Computed values

| Compound | Space group | System | Method | D(E) averaged from about 0.4 eV below to about 0.4 eV above EF [states/eV per atom] |
|---|---|---|---|---|
| Ba₂Pd₄GaSb₃ | P-4m2 | neutral Ga(Pd) defect (site 2 of 3), 30-site supercell | DFT-PBEsol | 0.479 |